Simulation summary

Calculations on CuPdAsS (No. 129) with MACE-MPA-0 (machine-learned potential) yield a V/N of 21.4 Å^3/atom.
Calculations on Pb2SnGeAs4 (I-4) with hybrid DFT (HSE06) (remark: doubtful: the gap is so narrow that the bands may be inverted) yield a hole effective mass (harmonic mean over directions) of 0.485 m0.
Calculations on KGaSnS4 (I-4) with TM yield a hole effective mass (harmonic mean over directions) of 1.329 m0.
With rev-vdW-DF2, we obtain for Sc₂Sn₂Te₅ (No. 164) an enthalpy of formation of -0.77 eV atom⁻¹.
Calculations on Cs4OCl2 (I4/mmm) with DFT-LDA yield an enthalpy of formation of -1.91 eV atom⁻¹.
Calculations on Sn₅Si₇ (No. 8) with DFT (PBEsol) yield a minimum distance from Si to its nearest neighbors of 2.350 Å and a longest Si–X distance (X = first-shell neighbor) of 2.618 Å.
With DFT (PBEsol), we obtain for MgCa₂Te₃ (No. 164) a C13 of 29.29 GPa, a C33 of 73.09 GPa, a C44 of 30.59 GPa, a polycrystalline Poisson's ratio ν (Hill average) of 0.253, a longitudinal wave velocity of the polycrystalline aggregate of 4.115 km s⁻¹ and a polycrystalline shear wave velocity of 2.368 km s⁻¹.
With GLLB-SC, we obtain for half-Heusler PtTiGe ((001) plane strained biaxially by +1.6%) a calculated lowest direct bandgap of 2.091 eV.
Calculations on CdGaAlSeS2Te (P1) with DFT (PBEsol) yield a lowest optical phonon frequency at Γ (imaginary shown as negative) of 58.41 1/cm, a mean clamped-ion dielectric constant of 7.050 and a n∞ (orientational average) of 2.655.
Calculations on FeBiB₂O₆ (No. 148) with PET-OMat-S (machine-learned potential) (remark: not the ground state) yield a G_VRH of 61.97 GPa, a modulus of elasticity (Hill average) of 162.3 GPa, a C11 of 281.3 GPa, a C12 of 110.3 GPa, a C13 of 95.92 GPa and a C33 of 164.3 GPa.
Calculations on Ga₃B₂NP₄ (No. 160) with PET-MAD-S 1.6 (machine-learned potential) yield a lowest optical phonon frequency at Γ (imaginary shown as negative) of 74.19 1/cm.
Calculations on SnSiO₄ (No. 20) with TASK yield an effective mass of electrons of 0.68 m0.
Calculations on CsLi2N (P1) with DFT (PBEsol) (remark: without LO-TO splitting) yield a highest phonon wavenumber at q = 0 (without LO–TO splitting) of 698 1/cm.
With MS-PBEl, we obtain for TiHf₂Te₃H₆ (No. 8) an enthalpy of formation of -0.45 eV atom⁻¹.
With DFT (PBEsol), we obtain for Mg3Te2S (Cc) (+1.5% biaxial strain in the (001) plane) a strain energy of 2.949 meV/atom and a direction-averaged in-plane stress σip (positive for tension) of 1.067 GPa.
With PET-OMAD-S (machine-learned potential), we obtain for RuOsSe₄ (No. 14) a bulk modulus K of 153 GPa.